Simulation summary

Formula & Theory & Remark & Energy change on dissociation at 0 K [eV] \\
\hline
gas-phase dissociation ZnH(OSiMe3)⁺ → Zn(OSiMe3) + H⁺ & ωB97M-V//ωB97X-D3(BJ) & not checked against measurements & 8.12 \\